Relaxed structures from a DFT study of Mn on In's site at the P core of the 30° Shockley partial in InP (F-43m)

They can include metastable forms and reference structures, such as a clean host or a free molecule. Learned potentials proposed many of the starting structures, and made any amorphous part.

The defect in the dipole's cell (In287MnP288, net moment 4 μB), relaxed in r2SCAN:
576
Lattice="22.3452 -20.4671 0.9988 21.172 20.4671 -0.9253 0 0 16.707" pbc="T T T"
P 13.007 9.787 -0.403
P 27.518 9.784 -0.251
In 15.435 10.63 -0.277
In 29.912 10.668 -0.334
P 15.466 13.196 -0.254
P 17.895 6.387 -0.226
P 25.144 6.376 -0.19
In 20.313 7.227 -0.189
In 27.546 7.233 -0.246
P 20.287 9.783 -0.205
In 22.701 10.631 -0.199
P 22.704 13.186 -0.161
In 17.893 14.042 -0.175
In 25.113 14.041 -0.19
In 25.212 3.823 -0.125
P 17.965 16.602 -0.085
P 25.15 16.593 -0.11
In 20.394 17.468 -0.06
In 15.844 0.434 0.036
In 22.936 0.414 0.031
P 13.516 -0.488 0.14
P 18.289 -3.83 0.21
In 20.694 -2.985 0.174
In 27.99 -2.986 0.246
In 13.5 -3.053 0.295
P 30.528 -7.234 0.396
P 32.976 -3.75 0.381
In 11.18 -6.492 0.489
In 32.947 -6.335 0.49
P 8.748 -7.267 0.633
P 11.181 -3.994 0.601
In 6.39 -3.024 0.786
In 35.418 -2.933 0.844
P 6.402 -0.452 0.872
In 4.077 0.46 0.995
P 42.947 -0.438 1.09
In 40.552 0.426 1.15
P 4.412 2.999 1.246
P 35.611 -0.395 1.256
In 6.869 3.819 1.314
P 6.924 6.381 1.424
In 35.927 3.9 1.516
P 9.983 -0.738 1.619
P 35.97 6.445 1.556
In 9.361 7.199 1.618
P 11.888 2.912 1.715
P 33.524 3.128 1.693
In 31.145 7.297 1.708
P 31.132 9.836 1.733
In 11.795 10.665 1.667
In 14.293 3.816 1.844
P 14.244 6.378 1.764
P 28.764 6.389 1.833
P 16.654 9.786 1.822
In 26.317 10.64 1.844
In 28.82 3.833 1.903
P 21.526 6.377 1.907
In 16.666 7.226 1.851
In 23.937 7.228 1.899
P 23.909 9.782 1.886
In 19.075 10.632 1.88
P 19.093 13.192 1.917
P 26.319 13.191 1.879
In 21.511 14.045 1.935
P 31.268 -0.457 2.001
P 19.183 2.975 1.956
P 26.427 2.968 1.965
In 21.594 3.822 1.974
P 21.57 16.603 2.025
In 23.99 17.462 2
P 24.175 -0.443 2.117
In 12.197 0.384 2.133
In 19.341 0.424 2.139
In 26.571 0.416 2.086
In 21.939 -16.62 2.246
P 16.944 -0.427 2.186
P 19.527 -17.483 2.29
P 22.006 -14.062 2.333
In 24.424 -13.214 2.341
In 21.991 -6.392 2.341
P 21.926 -3.837 2.265
In 17.082 -2.982 2.302
In 24.337 -2.995 2.275
In 33.511 0.662 2.326
In 17.203 -13.184 2.396
P 24.444 -10.654 2.373
P 17.2 -10.633 2.425
In 19.609 -9.789 2.375
In 26.866 -9.813 2.419
P 26.855 -7.252 2.388
P 19.581 -7.235 2.358
In 14.738 -6.391 2.45
P 14.694 -3.839 2.411
P 29.231 -3.844 2.364
In 31.648 -2.961 2.404
In 29.276 -6.404 2.464
Mn 9.957 -3.069 2.491
P 31.728 -10.689 2.563
In 12.371 -9.794 2.567
P 12.346 -7.255 2.61
P 34.164 -7.223 2.604
In 7.541 -6.377 2.722
In 36.599 -6.404 2.824
P 7.663 -3.848 2.792
In 7.891 0.39 2.781
P 36.659 -3.841 2.912
In 39.109 -3.01 3.011
P 2.971 -0.442 3.096
P 39.365 -0.459 3.227
In 0.586 0.433 3.152
In 36.981 0.381 3.328
P 8.141 2.91 3.381
P 37.099 2.962 3.563
In 10.589 3.718 3.74
P 10.586 6.307 3.728
In 34.774 7.283 3.662
In 32.377 3.993 3.812
P 32.347 6.517 3.798
In 13.001 7.208 3.834
P 13.007 9.784 3.774
In 29.927 10.673 3.833
In 27.557 7.243 3.924
P 27.528 9.794 3.922
In 15.432 10.633 3.901
P 15.457 13.199 3.925
P 15.523 2.965 3.968
P 30.038 2.968 3.974
In 17.946 3.813 4.027
In 25.217 3.824 4.047
P 17.887 6.373 3.951
P 25.154 6.379 3.984
In 20.305 7.222 3.988
P 20.287 9.781 3.969
In 22.702 10.636 3.975
P 22.718 13.194 4.012
In 17.884 14.04 4.007
In 25.13 14.057 3.975
In 30.121 0.391 4.13
P 22.818 2.97 4.07
P 17.946 16.599 4.106
P 25.198 16.615 4.063
In 20.371 17.462 4.122
P 27.736 -0.455 4.21
P 20.586 -0.437 4.212
In 15.64 0.415 4.233
In 22.979 0.418 4.2
P 23.131 -17.476 4.331
In 25.557 -16.618 4.339
In 20.713 -2.989 4.349
In 18.321 -16.623 4.389
P 25.63 -14.059 4.434
In 20.8 -13.206 4.427
P 23.206 -7.244 4.437
In 18.371 -6.391 4.45
P 18.314 -3.838 4.38
P 25.562 -3.849 4.382
In 27.979 -2.999 4.425
P 13.21 -0.444 4.358
P 18.39 -14.062 4.469
In 28.057 -13.217 4.502
P 28.091 -10.652 4.519
P 20.812 -10.647 4.462
In 15.999 -9.789 4.525
In 23.227 -9.801 4.457
P 15.971 -7.242 4.518
In 25.625 -6.406 4.465
P 32.989 -3.735 4.549
In 13.404 -3.008 4.468
P 13.6 -10.647 4.619
In 30.519 -9.804 4.631
P 30.532 -7.228 4.571
P 10.982 -3.738 4.618
In 11.105 -6.303 4.666
In 32.951 -6.322 4.662
P 8.734 -7.251 4.793
In 6.459 -3.019 4.874
In 35.456 -2.977 5.011
P 6.746 -0.447 4.977
In 4.311 0.418 5.125
In 33.59 0.655 5.14
P 42.882 -0.444 5.285
In 40.498 0.43 5.359
P 4.449 2.977 5.409
P 35.836 -0.472 5.462
In 6.892 3.804 5.459
P 6.935 6.372 5.585
In 35.957 3.908 5.666
P 35.98 6.451 5.736
In 9.365 7.199 5.785
In 11.795 10.667 5.841
P 11.838 2.881 5.922
P 33.571 3.104 5.867
P 14.23 6.356 5.945
In 31.141 7.302 5.906
P 31.129 9.84 5.914
In 14.267 3.788 6.03
In 28.816 3.836 6.039
P 28.76 6.392 6.008
In 16.655 7.213 6.026
P 16.65 9.776 5.995
In 26.312 10.628 6.016
P 19.188 2.974 6.128
P 26.424 2.969 6.141
In 21.597 3.821 6.146
P 21.526 6.376 6.08
In 23.936 7.224 6.069
P 23.904 9.778 6.06
In 19.072 10.625 6.055
P 19.096 13.185 6.089
P 26.302 13.178 6.058
In 21.514 14.044 6.105
P 31.478 -0.384 6.207
P 21.576 16.603 6.191
In 23.992 17.476 6.154
P 16.963 -0.437 6.278
P 24.162 -0.444 6.314
In 19.355 0.422 6.269
In 26.553 0.417 6.291
In 21.928 -16.615 6.424
P 19.514 -17.479 6.467
P 22.002 -14.057 6.51
In 24.418 -13.202 6.518
P 24.446 -10.643 6.548
P 19.581 -7.234 6.543
In 21.991 -6.393 6.522
P 14.695 -3.854 6.522
P 21.925 -3.838 6.452
P 29.258 -3.82 6.535
In 17.084 -2.991 6.451
In 24.336 -2.996 6.457
In 17.211 -13.18 6.57
P 17.203 -10.63 6.609
In 19.611 -9.788 6.556
In 26.869 -9.802 6.598
P 26.865 -7.239 6.564
In 14.747 -6.405 6.604
In 29.289 -6.386 6.638
In 31.677 -2.915 6.572
In 12.095 0.388 6.552
P 31.729 -10.69 6.737
In 12.372 -9.809 6.699
P 12.35 -7.268 6.688
P 34.161 -7.221 6.779
In 7.533 -6.441 6.899
In 9.955 -3.129 6.885
In 36.597 -6.41 7.013
P 7.535 -3.899 6.994
P 36.651 -3.848 7.115
In 39.093 -2.997 7.2
P 3.009 -0.427 7.182
In 7.688 0.427 7.212
In 0.616 0.434 7.271
P 39.314 -0.442 7.452
In 36.933 0.466 7.565
P 8.092 2.953 7.579
P 9.934 -0.65 7.735
P 37.104 3.015 7.75
In 34.765 7.296 7.834
In 10.56 3.735 7.939
P 10.575 6.318 7.906
P 13.007 9.786 7.948
In 32.367 3.908 7.952
P 32.36 6.457 7.97
In 12.996 7.21 8.01
In 29.909 10.651 8.012
P 15.553 2.973 8.141
P 30.006 3.004 8.146
P 17.894 6.387 8.126
In 27.545 7.227 8.1
P 20.286 9.782 8.147
P 27.514 9.779 8.099
In 15.435 10.625 8.077
P 15.469 13.19 8.101
In 30.199 0.462 8.242
P 22.809 2.967 8.247
In 17.963 3.833 8.198
In 25.211 3.822 8.222
P 25.142 6.375 8.161
In 20.312 7.227 8.163
In 22.7 10.63 8.152
P 22.702 13.186 8.191
In 17.895 14.039 8.179
In 25.111 14.038 8.154
P 25.134 16.592 8.239
P 17.968 16.599 8.271
In 20.395 17.467 8.295
P 20.534 -0.432 8.395
P 27.811 -0.436 8.37
In 15.852 0.436 8.386
In 22.936 0.414 8.381
P 23.141 -17.476 8.496
In 25.568 -16.619 8.495
In 20.695 -2.985 8.525
P 13.518 -0.485 8.488
In 18.341 -16.611 8.574
P 18.396 -14.054 8.649
P 25.633 -14.06 8.598
In 20.805 -13.201 8.607
P 20.82 -10.644 8.639
In 23.233 -9.797 8.636
P 23.216 -7.239 8.614
In 18.359 -6.386 8.627
In 25.634 -6.397 8.64
P 18.289 -3.83 8.556
P 25.579 -3.838 8.558
In 13.544 -3.043 8.642
In 27.997 -2.986 8.593
In 28.064 -13.228 8.667
P 28.092 -10.66 8.692
In 15.984 -9.786 8.702
P 15.952 -7.233 8.698
P 30.528 -7.232 8.748
P 32.97 -3.746 8.728
P 13.573 -10.621 8.796
In 30.517 -9.809 8.806
In 11.18 -6.565 8.835
In 32.948 -6.334 8.84
P 11.223 -4.052 8.854
P 8.738 -7.279 8.973
In 6.357 -3.011 9.084
In 35.415 -2.962 9.191
P 6.398 -0.446 9.218
In 4.066 0.463 9.342
P 42.963 -0.44 9.449
In 40.574 0.428 9.512
P 35.653 -0.415 9.616
P 4.41 3 9.598
In 6.865 3.824 9.657
P 6.923 6.384 9.774
In 35.96 3.915 9.861
P 35.973 6.455 9.908
P 9.976 -0.644 9.98
In 9.361 7.199 9.97
In 11.796 10.663 10.018
P 11.891 2.918 10.07
P 33.545 3.155 10.071
P 14.244 6.38 10.117
In 31.142 7.298 10.057
P 31.131 9.838 10.086
In 14.3 3.82 10.197
In 28.808 3.842 10.242
P 28.76 6.395 10.186
In 16.668 7.225 10.205
In 23.934 7.227 10.25
P 16.655 9.785 10.177
P 23.905 9.781 10.238
In 19.076 10.631 10.234
In 26.313 10.633 10.195
P 26.308 13.186 10.231
P 19.182 2.975 10.308
P 26.421 2.97 10.316
In 21.592 3.822 10.325
P 21.524 6.377 10.259
P 19.095 13.19 10.271
In 21.512 14.044 10.289
P 31.304 -0.45 10.407
In 26.57 0.419 10.434
P 21.571 16.602 10.38
In 23.986 17.466 10.355
P 16.944 -0.427 10.538
P 24.175 -0.442 10.468
In 12.244 0.402 10.493
In 19.342 0.425 10.489
In 33.544 0.677 10.511
P 19.535 -17.48 10.644
In 21.946 -16.617 10.599
P 21.927 -3.836 10.618
In 24.339 -2.994 10.628
P 22.008 -14.059 10.687
In 17.21 -13.18 10.747
In 24.426 -13.211 10.693
P 24.447 -10.65 10.726
In 19.611 -9.787 10.728
P 19.583 -7.233 10.711
P 26.858 -7.247 10.742
In 21.993 -6.391 10.694
P 29.238 -3.836 10.717
In 17.097 -2.982 10.653
P 17.203 -10.631 10.778
In 26.868 -9.809 10.772
In 14.75 -6.4 10.801
In 29.28 -6.4 10.817
P 14.706 -3.846 10.762
In 9.966 -3.107 10.839
In 31.663 -2.979 10.769
P 31.727 -10.689 10.916
In 12.376 -9.811 10.92
P 12.356 -7.267 10.963
P 34.164 -7.225 10.955
In 7.539 -6.432 11.073
P 7.559 -3.883 11.132
In 36.601 -6.412 11.178
In 7.828 0.422 11.151
P 36.662 -3.847 11.264
In 39.112 -3.015 11.365
P 2.976 -0.44 11.451
In 0.591 0.434 11.511
P 39.37 -0.461 11.583
In 37.003 0.411 11.673
P 8.137 2.925 11.731
P 37.115 2.979 11.916
In 34.776 7.284 12.017
In 10.596 3.719 12.1
P 10.585 6.307 12.081
P 13.007 9.784 12.127
In 32.343 4.008 12.163
P 32.345 6.526 12.152
In 13.001 7.207 12.188
In 29.927 10.668 12.188
P 15.525 2.968 12.323
P 30.014 2.986 12.328
P 17.888 6.374 12.306
P 25.15 6.382 12.336
In 20.306 7.222 12.343
In 27.551 7.247 12.276
P 20.288 9.781 12.324
P 27.525 9.798 12.276
In 15.432 10.632 12.256
In 22.703 10.635 12.331
P 15.458 13.199 12.28
In 25.132 14.053 12.337
P 22.812 2.971 12.421
In 17.95 3.815 12.382
In 25.21 3.828 12.397
P 22.719 13.194 12.367
In 17.886 14.038 12.362
P 25.196 16.614 12.416
In 22.971 0.419 12.548
In 30.094 0.423 12.49
P 17.949 16.598 12.461
In 20.375 17.461 12.479
P 27.728 -0.455 12.561
P 20.581 -0.437 12.564
In 15.653 0.42 12.591
P 23.133 -17.474 12.687
In 18.343 -16.615 12.744
In 25.557 -16.616 12.693
P 18.316 -3.838 12.736
P 25.564 -3.846 12.736
In 20.715 -2.989 12.702
P 13.218 -0.437 12.721
P 18.393 -14.056 12.824
P 25.63 -14.057 12.787
In 20.804 -13.203 12.781
P 20.814 -10.644 12.816
In 23.229 -9.799 12.811
P 23.208 -7.241 12.791
In 18.375 -6.391 12.803
In 25.626 -6.404 12.819
In 13.468 -2.991 12.832
In 27.982 -3 12.781
In 28.056 -13.216 12.855
P 28.09 -10.651 12.872
In 16 -9.791 12.879
P 15.974 -7.243 12.873
P 30.529 -7.229 12.926
P 32.985 -3.752 12.911
P 13.6 -10.646 12.979
In 30.518 -9.806 12.985
In 11.117 -6.351 13.028
In 32.952 -6.341 13.019
P 11.052 -3.766 13.054
P 8.734 -7.251 13.155
In 6.446 -3.002 13.271
P 6.738 -0.44 13.346
In 35.446 -2.997 13.356
In 4.298 0.423 13.488
P 42.882 -0.444 13.64
In 40.499 0.432 13.716
In 33.551 0.671 13.66
P 35.792 -0.464 13.765
P 4.447 2.98 13.764
In 6.889 3.809 13.819
P 6.934 6.375 13.938
In 35.97 3.913 14.02
P 35.976 6.453 14.092
In 9.366 7.199 14.14
P 33.563 3.133 14.207
In 11.796 10.664 14.196
P 11.843 2.887 14.277
P 14.231 6.359 14.299
In 31.135 7.313 14.261
P 31.127 9.849 14.271
In 14.271 3.792 14.387
In 28.795 3.85 14.403
P 21.527 6.376 14.435
P 28.754 6.402 14.361
In 16.657 7.215 14.381
In 23.937 7.225 14.426
P 16.651 9.778 14.351
P 23.905 9.779 14.416
In 19.074 10.626 14.41
In 26.313 10.629 14.375
P 19.098 13.186 14.443
P 26.304 13.179 14.417
P 19.189 2.975 14.483
P 26.41 2.971 14.492
In 21.598 3.822 14.502
In 21.516 14.044 14.461
P 21.583 16.603 14.546
In 24.001 17.475 14.519
P 16.966 -0.436 14.637
P 31.431 -0.406 14.552
In 19.357 0.424 14.625
In 26.532 0.419 14.638
P 24.147 -0.447 14.661
P 19.518 -17.478 14.826
In 21.933 -16.614 14.781
P 21.923 -3.839 14.806
In 17.091 -2.989 14.812
In 24.333 -2.997 14.811
P 22.002 -14.056 14.865
In 17.211 -13.18 14.926
In 24.419 -13.201 14.873
P 24.446 -10.643 14.902
In 19.611 -9.788 14.91
P 19.579 -7.234 14.898
P 26.864 -7.24 14.919
In 21.99 -6.394 14.876
P 14.704 -3.852 14.894
P 29.254 -3.821 14.893
In 31.68 -2.944 14.942
In 12.094 0.396 14.92
P 17.202 -10.63 14.965
In 26.869 -9.803 14.953
In 14.751 -6.403 14.958
In 29.287 -6.389 14.996
P 31.729 -10.69 15.09
In 12.372 -9.804 15.061
P 12.355 -7.263 15.061
P 34.163 -7.225 15.136
In 7.537 -6.441 15.273
In 9.946 -3.114 15.315
In 36.595 -6.403 15.365
P 7.534 -3.9 15.361
P 36.644 -3.837 15.468
P 3.007 -0.428 15.543
In 39.09 -2.997 15.551
In 0.615 0.434 15.628
In 7.687 0.435 15.583
P 39.28 -0.438 15.789
In 36.894 0.467 15.929
P 8.091 2.961 15.935
P 9.934 -0.628 16.083
P 37.094 3.015 16.107
In 34.761 7.296 16.196
In 10.561 3.736 16.297
In 32.349 3.915 16.326
P 10.576 6.32 16.26
P 32.354 6.462 16.315
In 12.996 7.211 16.366
P 15.554 2.973 16.496
P 29.991 3.003 16.491
In 30.161 0.462 16.605
P 22.81 2.967 16.603
In 17.963 3.833 16.554
P 27.779 -0.439 16.709
P 20.534 -0.432 16.75
P 23.142 -17.476 16.853
In 18.333 -16.612 16.929
In 25.569 -16.619 16.854
P 25.574 -3.841 16.911
P 18.392 -14.055 17.004
P 25.634 -14.06 16.953
In 20.803 -13.203 16.962
In 28.065 -13.23 17.024
P 28.092 -10.662 17.047
P 20.818 -10.646 16.993
In 23.231 -9.799 16.99
P 23.213 -7.241 16.968
In 18.356 -6.386 16.983
In 25.631 -6.399 16.995
In 15.982 -9.783 17.058
P 15.95 -7.231 17.055
P 13.572 -10.621 17.155
In 30.517 -9.811 17.16
